Simulation summary

We ran PBEsol, at the excited state's structure on YAP (YAlO<sub>3</sub>) and found that its depth of Ce³⁺'s 5d level below the conduction band is 0.90 eV.